Simulation summary

hexagonal MoP in P-6m2, Al_P, chemical potentials bounded by the elemental phases or spontaneous vacancy formation, competing compounds not considered by RPBE on r²SCAN geometries (remark: not checked against measurements) → solution energy (Mo-rich, Al from bulk Al) 0.30 eV, solution energy (P-rich, Al from bulk Al) 1.56 eV
F on O's site in amorphous In-Ga-Zn oxide (In:Ga:Zn = 3:1:2), at an O site originally bonded to In at 2.08 Å, In at 2.16 Å, In at 2.20 Å, In at 2.28 Å by DD-PBE0 (remark: a learned potential made the glass; not checked against measurements; one site in one model) → reaction energy of filling the O vacancy (negative if favourable) (from ½F2, charge 0 when empty and +1 when filled, Fermi level at the conduction band minimum) -3.67 eV, reaction energy of filling the O vacancy (negative if favourable) (from ½F2, charge +2 when empty and +1 when filled, Fermi level at the conduction band minimum) -5.03 eV
bare m-HfO2(-111) surface, ordered monolayer of the thiol C11H25NS (R-SH → RS* + H*, R = 11-aminoundecyl, H* on a surface anion), 4.58 molecules/nm², 2 per cell by rev-vdW-DF2 (remark: this kind of calculation missed its lab check; such changes were mostly too negative; protons moved, so the layer isn't quite the equation's product) → change in work function on coating (the step in the vacuum level, with no band bending) -0.46 eV
Mo adatom on a free-standing 1T-ZrS2 monolayer with a nearest-neighbour S divacancy across the layer, one vacancy in the top and one in the bottom face, at the lowest-energy site by r²SCAN+rVV10 (remark: the spin state depends on the k-mesh) → Hirshfeld moment of Mo 1.49 μB, net spin moment 0 μB
bare Ru(0001) versus amorphous SiO2 with 4.1 OH per nm², initial uptake of tetrakis(dimethylamido)titanium after the inhibitor aniline (100 Pa; a layer with a one-molecule gap in each cell wherever it stays), precursor at 10 Pa by transition-state theory on r²SCAN+rVV10 (no better than guessing on published processes) (remark: this method missed its lab check on sticking probabilities; first steps on ideal surfaces, not a film's selectivity; one patch of a glass that a learned potential made; the slab has a lower form; this approach missed its lab check on selectivity; uptake on Ru(0001) may be too high; uptake on SiO2 may be too high) → log10 of the uptake rate on Ru(0001) over that on SiO2 (150 °C) 0.0, log10 of the uptake rate on Ru(0001) over that on SiO2 (250 °C) 0.0, log10 of the uptake rate on Ru(0001) over that on SiO2 (350 °C) 0.6
gas-phase dissociative electron attachment e⁻ + B(CH2tBu)Cl2 → BCl2⁻ + CH2tBu by r²SCAN-D4//ωB97X-D3(BJ) (remark: not checked against measurements) → thermochemical threshold energy at 0 K 2.92 eV
clean Mo(110), O atom (bonded to C and Hf) of intact adsorbed Hf(OMe)4, adsorbed at a surface density of 0.89 × 10¹⁴ per cm² by r²SCAN on r²SCAN+rVV10 geometries → Bader charge of O (ground state) -1.23 e
P63mc ZnO containing 1.2×10²¹ cm⁻³ of Ge_Zn substitutional defects (2.78% of Zn sites), neutral dopants on a regular lattice, r2SCAN cell of the dopant-free crystal, SOC off by LAK on r²SCAN geometries (remark: not checked against measurements) → dopant scattering potential for electrons (rms matrix element times cell volume, between states 0.60 Å⁻¹ apart and 1.05 eV from the band edge) 110 eV Å³
SiMe3(NHSiMe3) adsorbed on bare monoclinic WO3(001), coverage 0.92 per nm², intact by r²SCAN+rVV10 (remark: not checked against measurements; the gap nearly closes, so it's sensitive to the cell and method; at best metastable, as a reacted form is lower in r2SCAN+rVV10) → adsorption energy (negative if bound) -1.04 eV
metathesis reaction Ni(CH2CHCH2)2 + AlCl3 → Ni(CH2CHCH2)Cl + Al(CH2CHCH2)Cl2 in the gas phase by ωB97X-D3(BJ) → reaction entropy at 298 K and 1 bar 50.2 J/(mol K), zero-point contribution to the reaction enthalpy -2.2 kJ/mol
(101) surface of α-cristobalite SiO2 bearing 2.4 trimethylsiloxy and 2.4 OH groups per square nanometer, Br atom (bonded to Hf; accepting an H bond from O; one of 4 alike) of intact adsorbed HfBr4, adsorbed at a surface density of 0.61 × 10¹⁴ per cm² by PBEsol ΔSCF on r²SCAN+rVV10 geometries (remark: not checked against measurements; one of several forms of this termination) → core-level Br 3d5/2 binding-energy shift (relative to Br bonded to Hf in gaseous HfBr4) -1.88 eV
the reaction TiCl4* → TiCl3* + Cl* on Si-terminated C54-TiSi2(111) precovered with 17.6 Ti per nm², 1.36 nm² cell by harmonic transition-state theory on RPBE//rev-vdW-DF2 (remark: it may split as it lands; the program warned about an electronic state; may be too fast, as any rise to the separated fragments isn't counted) → log10 of the forward rate constant in s⁻¹ (200 °C) 12.3, log10 of the forward rate constant in s⁻¹ (300 °C) 12.4, log10 of the forward rate constant in s⁻¹ (400 °C) 12.5
OH-terminated a-InGaZnO4 with 5.2 HCl/nm² adsorbed (rearranged structure), removal of one surface atom as H2O(g), lateral cell area of 1.16 nm² by RPBE//r²SCAN+rVV10 (remark: not checked against measurements; a rebuilt layer, which a real surface needn't reach; an upper bound; one patch of a glass that a learned potential made) → removal energy (at the easiest site found, with any ligands taken from the surface) 0.35 eV
gas-phase dissociative ionization e⁻ + AlMe2(iBu) → AlMe2⁺ + iBu + 2 e⁻ by r²SCAN-D4//ωB97X-D3(BJ) (remark: not checked against measurements) → thermochemical threshold energy at 0 K 9.32 eV
N2 interstitial in amorphous In-Zn oxide with a cation ratio of In:Zn = 1:2, adjacent to a void, where the 0 charge state is an intact N2 molecule with one N coordinated to no cation and the other to In at 2.45 Å, E_F at the conduction band edge, with respect to gaseous N2 by r²SCAN (remark: a learned potential made the glass; not checked against measurements; without dispersion; one site in one model) → formation energy (charge 0) 1.26 eV
surface-hydroxylated (0001) α-Al2O3 (areal density of bridging OH = 15.3 nm⁻²), C atom (in a molecule with no bond to the surface; bonded to 3 H and C; one of 2 alike) of intact adsorbed acetylacetone (enol), adsorbed at a surface density of 0.73 × 10¹⁴ per cm² by r²SCAN on r²SCAN+rVV10 geometries → Bader charge of C (ground state) -0.06 e, Bader charge of C (with the core hole, counting its charge) -1.14 e, adsorbate's gain of Bader electrons with the core hole (which overstates the charge transfer) 0.07, range of the initial-state C 1s shifts over the like atoms (highest less lowest) 0.27 eV